DFT (PBE) gives a neutral interstitial H atom in Zn4S3O in P-43m (32 atoms per supercell) (remark: doubtful) a total magnetic moment per cell of 0.358 μB and a max. atomic spin moment ms of 0.008 μB. DFT (PBEsol) predicts that the neutral Si vacancy (site 5 of 10) in SnGeSi14 in Cm (32 atoms per supercell) (remark: doubtful) has a total magnetic moment per cell of 0.144 μB and a max. atomic spin moment ms of 0.018 μB. PBE+D3(BJ) predicts that Ge incorporated on the In sublattice in 2H-indium(II) selenide in P63/mmc (-4.5% (0001) epitaxial strain, dopant fraction 1/16) (remark: doubtful: the moment doesn't fit the electron count, so bands are partly filled on this k-mesh) has a total magnetic moment per cell of 0.556 μB and a max. atomic spin moment ms of 0.067 μB. r2SCAN+D3(BJ) predicts that N substituting for O (next to 3 Al) in ScIn2AlO6 in P-6m2 (1 in 18) has a total magnetic moment per cell of 1 μB and a max. atomic spin moment ms of 0.646 μB. RPBE predicts that the neutral Al vacancy (5-fold site) in AlBN2 in Cm (-0.5% biaxial strain in the (001) plane of the ordered structure, 32-atom supercell) has a total magnetic moment per cell of 1 μB and a max. atomic spin moment ms of 0.650 μB. mBJ gives Sb incorporated on the Sn sublattice (site 1 of 3) in SnSiC2 in P3m1 (1-in-9 replacement) (remark: doubtful) a total magnetic moment per cell of 0.125 μB and a max. atomic spin moment ms of 0.010 μB. RPBE gives the neutral Nb vacancy in Li2TaNbO6 in R3 (40 atoms per supercell) (remark: doubtful) a total magnetic moment per cell of 5 μB. mBJ predicts that Hg incorporated on the Ga sublattice in GaAl3O6 in R3 (1-in-4 replacement) has a total magnetic moment per cell of 1 μB and a max. atomic spin moment ms of 0.155 μB. DFT (PBEsol) predicts that Sn incorporated on the Bi sublattice in LaBiO3 in R3c (1-in-6 replacement) has a total magnetic moment per cell of 1 μB and a max. atomic spin moment ms of 0.293 μB. DFT (PBEsol) predicts that Cl incorporated on the O sublattice (site 1 of 5) in Ba2ScTaO6 in Pmm2 (1-in-24 replacement) (remark: doubtful) has a total magnetic moment per cell of 0.334 μB and a max. atomic spin moment ms of 0.069 μB. PBEsol+D3(BJ) gives a neutral As vacancy (site 4 of 5) in Ga2In3As5 in Cm (40-atom cell) (remark: doubtful) a total magnetic moment per cell of 0.001 μB and a max. atomic spin moment ms of 0.000 μB. DFT-LDA predicts that a neutral Sn antisite on the Se site in PbSnSSe in R3m (28 atoms per supercell) has a total magnetic moment per cell of 0.000 μB and a max. atomic spin moment ms of 0.000 μB. r2SCAN meta-GGA predicts that Bi2V2O7Cl in P1 (intermediate defect pair) has a total magnetic moment per cell of 2 μB, a max. atomic spin moment ms of 0.700 μB and a pair binding energy (negative = bound) of -0.073 eV. DFT (PBEsol) gives Al substituting for Sn in CsRbSnI6 in F-43m (1 in 4) (remark: doubtful) a total magnetic moment per cell of 0.414 μB and a max. atomic spin moment ms of 0.029 μB. DFT (PBE) predicts that a neutral P vacancy in a sheet of MnPS3 (30-atom cell) (remark: not the ground state; doubtful: the moment doesn't fit the electron count, so bands are partly filled on this k-mesh) has a total magnetic moment per cell of 24.5 μB and a max. atomic spin moment ms of 3.715 μB. DFT (PBEsol) gives Ge incorporated on the P sublattice (next to 1 Al and 3 Ga) in GaAlP2 in R3m (+4.5% biaxial strain in the (0001) plane (cubic {111}), 1 in 14 substituted) (remark: doubtful: the moment doesn't fit the electron count, so bands are partly filled on this k-mesh) a total magnetic moment per cell of 0.764 μB and a max. atomic spin moment ms of 0.124 μB.